Calculated properties

| crystal | symmetry | method | remark | r2SCAN+U anisotropy ratio (max/min) of the lattice thermal conductivity at room temperature | smallest principal value of the r2SCAN+U lattice thermal conductivity tensor at room temperature [W m-1 K-1] | r2SCAN+U BTE lattice thermal conductivity κ_lat at room temperature, averaged over x, y and z [W m-1 K-1] |
|---|---|---|---|---|---|---|
| Mg3MnO4 | I4/mmm | Boltzmann equation in r²SCAN+U | without scattering by spins | 1.04 | 19.6 | 20.15 |
| Cr2O(PO4) | C2/c | Boltzmann equation in r²SCAN+U | without scattering by spins | 1.86 | 5.13 | 6.79 |
| Li4Fe(As3O9)2·4H2O | P-1 | Boltzmann equation in r²SCAN+U | without scattering by spins | 1.3 | 1.10 | 1.26 |
| NiSnF4 | P-1 | Boltzmann equation in r²SCAN+U | without scattering by spins | 1.38 | 1.18 | 1.44 |
| Pr2NiZrO6 | P21/c | Boltzmann equation in r²SCAN+U | without scattering by spins | 1.2 | 3.79 | 4.22 |
| Fe2WO6 | Pbcn | Boltzmann equation in r²SCAN+U | without scattering by spins | 1.77 | 3.51 | 4.86 |
| chromium(II,III) fluoride | C2/c | Boltzmann equation in r²SCAN+U | without scattering by spins | 2.36 | 2.18 | 3.95 |
| Cs2LiMnO4 | Cmc21 | Boltzmann equation in r²SCAN+U | without scattering by spins | 2.04 | 0.71 | 1.05 |